transition-state theory on rev-vdW-DF2//r²SCAN+rVV10 gives the reaction AlEt3 → AlEt2* + Et* (AlEt3 = triethylaluminium) at a full inhibitor layer of butanethiol (bound by BuSH → C4H9S* + ½ H2; 6.1 per nm²) on clean Cu(111) (1.48 nm² cell, gas at 10 Pa) (remark: not checked against measurements; a higher saddle may lie on the way; a surface atom is drawn up, over an unknown barrier; an inhibitor lifts off the surface, over an unknown barrier; from a constrained structure, not a true saddle; includes a rearrangement of the surface; the inhibitors move aside, over an unknown barrier; the product can fall back, so it assumes a further step that takes 1 s; the top may be a constrained point on the way into the layer; with estimated vibrations) a log₁₀ of the net reaction rate per surface site (s⁻¹) at 150 °C, side reactions ignored of -30.9, a log₁₀ of the net reaction rate per surface site (s⁻¹) at 250 °C, side reactions ignored of -27.5 and a log₁₀ of the net reaction rate per surface site (s⁻¹) at 350 °C, side reactions ignored of -25.2. transition-state theory on HSE06-D3(BJ)//r²SCAN+rVV10 predicts that the reaction [C4H9S]* + HfCp(OMe)3 → OMe* + [C4H9S]Hf(C5H5)(OMe)2 (HfCp(OMe)3 = (cyclopentadienyl)trimethoxohafnium) at a full inhibitor layer of butanethiol (bound by BuSH + OH* → C4H9S* + H2O; 3.3 per nm²), less one molecule per cell, on amorphous HfO2 with 6.7 OH per nm² (1.19 nm² cell, gas at 10 Pa) (remark: not checked against measurements; no saddle was found; one patch of a glass that a learned potential made; the products lie above the transition state; with estimated vibrations) has a log₁₀ of the net reaction rate per surface site (s⁻¹) at 150 °C, side reactions ignored of -13.9, a log₁₀ of the net reaction rate per surface site (s⁻¹) at 250 °C, side reactions ignored of -10.0 and a log₁₀ of the net reaction rate per surface site (s⁻¹) at 350 °C, side reactions ignored of -7.7.